DFT results

Q: What does r2SCAN for the defects, against the other code's G0W0 band edges give for hafnon (HfSiO4)?
A: The p-type Fermi-level pinning energy relative to the G₀W₀ valence band maximum is 1.62 eV and the n-type Fermi-level limit below the G₀W₀ conduction band edge is 1.24 eV.

Task: estimate the r2SCAN for the defects, against the other code's G0W0 band edges result for TaRhO4 in I41md, No. 109.
Answer: p-type Fermi-level pinning energy relative to the G₀W₀ valence band maximum 0.29 eV and n-type Fermi-level limit below the G₀W₀ conduction band edge 1.04 eV

Q: What does r2SCAN+rVV10 for the defects, against the other code's G0W0 band edges give for CsAs3O8 in C2/c, No. 15?
A: The p-type Fermi-level pinning energy relative to the G₀W₀ valence band maximum is 2.15 eV.

Q: What does r2SCAN for the defects, against the other code's G0W0 band edges give for thortveitite-type In2Si2O7?
A: The p-type Fermi-level pinning energy relative to the G₀W₀ valence band maximum is 2.21 eV and the n-type Fermi-level limit below the G₀W₀ conduction band edge is -0.52 eV.